With r2SCAN+rVV10, we obtain for SnHfO4 [#13] a density-of-states mass of the electrons of 0.50 mₑ, a density-of-states mass of the holes of 4.39 mₑ, an electrons' least distance to the next band, among the states near their edge of 1.11 eV, an electron mass in the lightest direction of 0.40 mₑ, an electron mass in the heaviest direction of 0.91 mₑ and a distance from the electrons' edge to the other spin's of 0.00 eV.
Calculations on V4Mn5O12 [#15] with r2SCAN+U yield a shear modulus of 52 GPa and a Young's modulus of 141 GPa.
With r2SCAN, we obtain for Ni2SrP2(102) surface [#71] (spin polarization neglected) a work function of 4.05 eV.
Calculations on Ni3Pr2Ge5 [#72] with r2SCAN yield a bulk modulus of 113 GPa.
Calculations on Y3As2Te [#12] with r2SCAN yield a phonon-limited resistivity at 300 K of 21.4 μΩ cm.
With r2SCAN, we obtain for Th2CN [P4/mmm] a bulk modulus of 161 GPa.
Calculations on Bi2SnTe4 [R-3m] with r2SCAN+rVV10 yield a density of 7.30 g/cm³, an energy above competing phases of -4 meV/atom and a cohesive energy of 2.91 eV/atom. Experimentally, Bi2SnTe4 (R-3m) has a density of 7.49 g/cm³ (trigonal, calculated from lattice parameters).
With r2SCAN+rVV10, we obtain for AlPbIO6 [#149] a shear modulus of 55 GPa and a Young's modulus of 142 GPa.